Simulation summary

trigonal dilithium hexafluorozirconate
functional: PET-OMAD-S (machine-learned potential)
isotropic shear modulus μ (Hill approximation): 36.41 GPa
Hill Young's modulus E<sub>H</sub>: 90.41 GPa
C<sub>11</sub>: 97.33 GPa
C<sub>12</sub>: 28.71 GPa
C<sub>13</sub>: 41.31 GPa
C<sub>33</sub>: 111.7 GPa

Ca<sub>2</sub>CoPt<sub>3</sub> (C2/m)
functional: PET-OMat-S (machine-learned potential)
isotropic shear modulus μ (Hill approximation): 55.40 GPa
Hill Young's modulus E<sub>H</sub>: 143.0 GPa
Poisson's ratio ν<sub>H</sub> in the Hill approximation: 0.291
longitudinal sound speed in the polycrystalline material: 4.104 km/s
isotropic aggregate V<sub>S</sub>: 2.229 km/s
Debye temperature derived from elastic moduli: 282.6 K

Ca<sub>5</sub>Cd<sub>4</sub>Sn (P4/mmm)
functional: MACE-MPA-0 (machine-learned potential)
isotropic shear modulus μ (Hill approximation): 18.06 GPa
Hill Young's modulus E<sub>H</sub>: 44.95 GPa
C<sub>11</sub>: 43.16 GPa
C<sub>12</sub>: 21.43 GPa
C<sub>13</sub>: 22.45 GPa
C<sub>33</sub>: 44.83 GPa

RhIn2 (Fm-3m)
functional: PET-OMat-S (machine-learned potential)
isotropic shear modulus μ (Hill approximation): 28.47 GPa
Hill Young's modulus E<sub>H</sub>: 77.36 GPa
C<sub>11</sub>: 128.9 GPa
C<sub>12</sub>: 72.06 GPa
C<sub>44</sub>: 28.50 GPa
Poisson's ratio ν<sub>H</sub> in the Hill approximation: 0.358

BeSnPSb (Cc)
functional: PBEsol
isotropic shear modulus μ (Hill approximation): 39.45 GPa
Hill Young's modulus E<sub>H</sub>: 98.03 GPa
Poisson's ratio ν<sub>H</sub> in the Hill approximation: 0.242
longitudinal sound speed in the polycrystalline material: 4.804 km/s
isotropic aggregate V<sub>S</sub>: 2.801 km/s
Debye temperature derived from elastic moduli: 324.6 K

Zr4PtGa (I422)
functional: PET-OMAD-S (machine-learned potential)
isotropic shear modulus μ (Hill approximation): 17.84 GPa
Hill Young's modulus E<sub>H</sub>: 50.92 GPa
C<sub>11</sub>: 145.9 GPa
C<sub>12</sub>: 109.0 GPa
C<sub>13</sub>: 96.19 GPa
C<sub>33</sub>: 148.1 GPa

FeCo<sub>3</sub>Pd<sub>3</sub> (R3m)
functional: EAM (force field)
isotropic shear modulus μ (Hill approximation): 58.98 GPa
Hill Young's modulus E<sub>H</sub>: 159.5 GPa
C<sub>11</sub>: 281.3 GPa
C<sub>12</sub>: 140.1 GPa
C<sub>13</sub>: 119.7 GPa
C<sub>33</sub>: 295.2 GPa

LaRhTl<sub>4</sub>Si<sub>2</sub> (P4/mmm)
functional: HSE06
isotropic shear modulus μ (Hill approximation): 13.34 GPa
Hill Young's modulus E<sub>H</sub>: 37.50 GPa
C<sub>11</sub>: 77.56 GPa
C<sub>12</sub>: 71.65 GPa
C<sub>13</sub>: 53.38 GPa
C<sub>33</sub>: 82.02 GPa

SrCuF<sub>4</sub> (I4<sub>1</sub>/a)
functional: SevenNet-l3i5 (machine-learned potential)
isotropic shear modulus μ (Hill approximation): 20.72 GPa
Hill Young's modulus E<sub>H</sub>: 55.63 GPa
C<sub>11</sub>: 109.6 GPa
C<sub>12</sub>: 78.04 GPa
C<sub>13</sub>: 42.66 GPa
C<sub>33</sub>: 52.82 GPa

Ag<sub>2</sub>ZrCl<sub>6</sub> (R-3)
functional: PET-MAD-S 1.6+D3(BJ) (machine-learned potential)
isotropic shear modulus μ (Hill approximation): 6.98 GPa
Hill Young's modulus E<sub>H</sub>: 18.85 GPa
C<sub>11</sub>: 30.66 GPa
C<sub>12</sub>: 18.28 GPa
C<sub>13</sub>: 14.68 GPa
C<sub>33</sub>: 33.29 GPa

Ba<sub>2</sub>SrFeO<sub>6</sub> (Fm-3m)
functional: PET-OMat-S (machine-learned potential)
isotropic shear modulus μ (Hill approximation): 42.59 GPa
Hill Young's modulus E<sub>H</sub>: 111.6 GPa
C<sub>11</sub>: 197.5 GPa
C<sub>12</sub>: 47.98 GPa
C<sub>44</sub>: 28.68 GPa
Poisson's ratio ν<sub>H</sub> in the Hill approximation: 0.310

ordered ScHf<sub>3</sub>As<sub>0.5</sub>P<sub>1.5</sub> (Amm2)
functional: PET-OMAD-S (machine-learned potential)
isotropic shear modulus μ (Hill approximation): 62.08 GPa
Hill Young's modulus E<sub>H</sub>: 160.2 GPa
Poisson's ratio ν<sub>H</sub> in the Hill approximation: 0.291
longitudinal sound speed in the polycrystalline material: 4.537 km/s
isotropic aggregate V<sub>S</sub>: 2.465 km/s
Debye temperature derived from elastic moduli: 312.4 K

AuNiS<sub>2</sub> (P2/c)
functional: PET-OMat-S (machine-learned potential)
isotropic shear modulus μ (Hill approximation): 29.01 GPa
Hill Young's modulus E<sub>H</sub>: 78.64 GPa
Poisson's ratio ν<sub>H</sub> in the Hill approximation: 0.355
longitudinal sound speed in the polycrystalline material: 4.111 km/s
isotropic aggregate V<sub>S</sub>: 1.948 km/s
Debye temperature derived from elastic moduli: 252.0 K

Ti4TaCu5 (P4/mmm)
functional: PET-OMat-S (machine-learned potential)
isotropic shear modulus μ (Hill approximation): 25.78 GPa
Hill Young's modulus E<sub>H</sub>: 72.52 GPa
C<sub>11</sub>: 132.0 GPa
C<sub>12</sub>: 127.0 GPa
C<sub>13</sub>: 122.5 GPa
C<sub>33</sub>: 166.1 GPa

RbLiTiF<sub>6</sub> (P312)
functional: vdW-DF-C09
isotropic shear modulus μ (Hill approximation): 13.11 GPa
Hill Young's modulus E<sub>H</sub>: 34.57 GPa
C<sub>11</sub>: 56.96 GPa
C<sub>12</sub>: 27.03 GPa
C<sub>13</sub>: 21.19 GPa

YWP<sub>3</sub> (Cmcm)
functional: SevenNet-l3i5 (machine-learned potential)
remark: doubtful: it relaxed to a cell whose proportions differ from the given one's by over 8%
isotropic shear modulus μ (Hill approximation): 19.55 GPa
Hill Young's modulus E<sub>H</sub>: 54.18 GPa
Poisson's ratio ν<sub>H</sub> in the Hill approximation: 0.386
longitudinal sound speed in the polycrystalline material: 4.808 km/s
isotropic aggregate V<sub>S</sub>: 2.071 km/s
Debye temperature derived from elastic moduli: 233.2 K

Rb<sub>2</sub>PdF<sub>3</sub>Cl (Amm2)
functional: r²SCAN
isotropic shear modulus μ (Hill approximation): 10.78 GPa
Hill Young's modulus E<sub>H</sub>: 27.52 GPa
Poisson's ratio ν<sub>H</sub> in the Hill approximation: 0.277
longitudinal sound speed in the polycrystalline material: 2.984 km/s
isotropic aggregate V<sub>S</sub>: 1.657 km/s

FeCoNi<sub>6</sub> (Pmm2)
functional: MEAM (force field)
isotropic shear modulus μ (Hill approximation): 84.52 GPa
Hill Young's modulus E<sub>H</sub>: 220.0 GPa
Poisson's ratio ν<sub>H</sub> in the Hill approximation: 0.302
longitudinal sound speed in the polycrystalline material: 5.849 km/s
isotropic aggregate V<sub>S</sub>: 3.117 km/s
Debye temperature derived from elastic moduli: 464.2 K

Cu<sub>2</sub>MnSiS<sub>3</sub>Se (Cm)
functional: MACE-MPA-0 (machine-learned potential)
isotropic shear modulus μ (Hill approximation): 24.19 GPa
Hill Young's modulus E<sub>H</sub>: 65.37 GPa
Poisson's ratio ν<sub>H</sub> in the Hill approximation: 0.351
longitudinal sound speed in the polycrystalline material: 5.056 km/s
isotropic aggregate V<sub>S</sub>: 2.423 km/s
Debye temperature derived from elastic moduli: 301.9 K

WRhNi2 (I4/mmm)
functional: PET-OMat-S (machine-learned potential)
isotropic shear modulus μ (Hill approximation): 98.70 GPa
Hill Young's modulus E<sub>H</sub>: 260.9 GPa
C<sub>11</sub>: 336.1 GPa
C<sub>12</sub>: 232.6 GPa
C<sub>13</sub>: 183.5 GPa
C<sub>33</sub>: 329.2 GPa

Cu<sub>2</sub>TiS<sub>3</sub> (Cc)
functional: PET-OMAD-S (machine-learned potential)
isotropic shear modulus μ (Hill approximation): 14.61 GPa
Hill Young's modulus E<sub>H</sub>: 41.34 GPa
Poisson's ratio ν<sub>H</sub> in the Hill approximation: 0.415
longitudinal sound speed in the polycrystalline material: 4.893 km/s
isotropic aggregate V<sub>S</sub>: 1.869 km/s
Debye temperature derived from elastic moduli: 241.1 K

Mn<sub>5</sub>W<sub>4</sub> (P-3m1)
functional: PET-OMat-S (machine-learned potential)
isotropic shear modulus μ (Hill approximation): 82.24 GPa
Hill Young's modulus E<sub>H</sub>: 218.3 GPa
C<sub>11</sub>: 333.5 GPa
C<sub>12</sub>: 154.3 GPa
C<sub>13</sub>: 143.8 GPa
C<sub>33</sub>: 340.9 GPa

Ba<sub>2</sub>Li<sub>2</sub>HfS<sub>5</sub> (C2/m)
functional: r²SCAN
isotropic shear modulus μ (Hill approximation): 27.63 GPa
Hill Young's modulus E<sub>H</sub>: 69.02 GPa
Poisson's ratio ν<sub>H</sub> in the Hill approximation: 0.249
longitudinal sound speed in the polycrystalline material: 4.306 km/s
isotropic aggregate V<sub>S</sub>: 2.489 km/s

ordered Rb<sub>0.5</sub>K<sub>2.5</sub>As (P3m1)
functional: r²SCAN
isotropic shear modulus μ (Hill approximation): 7.23 GPa
Hill Young's modulus E<sub>H</sub>: 18.59 GPa
C<sub>11</sub>: 26.73 GPa
C<sub>12</sub>: 12.28 GPa
C<sub>13</sub>: 5.12 GPa